Computed values

[r2SCANh] ordered InP0.25As0.25Sb0.5 (Pmm2, No. 25), at 3 GPa: mean atomic volume = 29.2 Å3/atom
[HSE06] Ag2PtNiO4 (P2/m, No. 10), -1.5% uniaxial strain along [010]: mean atomic volume = 12.7 Å3/atom
[LDA] HgPbS2 (P3m1, No. 156): mean atomic volume = 28.4 Å3/atom
[PET-OMAD-S (machine-learned potential)] AuMgRbS2 (Cmme, No. 67): mean atomic volume = 24.9 Å3/atom
[PET-OMAD-S (machine-learned potential)] SrPdSb (P-6m2), +3% uniaxial strain along [1-100]: mean atomic volume = 26.3 Å3/atom
[r2SCAN] AuSr2As (R-3m, No. 166): mean atomic volume = 32.5 Å3/atom
[PET-OMAD-S+D3(BJ) (machine-learned potential)] LiBa2AgBi2 (P-6m2): mean atomic volume = 30.0 Å3/atom
[PBEsol] W3NbTa (I4mm, No. 107): mean atomic volume = 16.3 Å3/atom